Calculated properties

HSE06 on r²SCAN geometries gives an O atom (bonded to 1 Ga and 3 Zn; 3.30 Å from the defect) at an O vacancy (charge 0; the missing O was bonded to 2 Ga and 1 Zn; nearest metals Ga at 1.4 Å, Zn at 1.4 Å, Ga at 2.1 Å, Zn at 3.5 Å and Zn at 3.6 Å) in amorphous phase of InGaZnO₄ (3 K/ps quench) (remark: such values missed their lab check; a learned potential made the glass) a ¹⁷O quadrupole coupling constant (C_Q) of -2.71 MHz.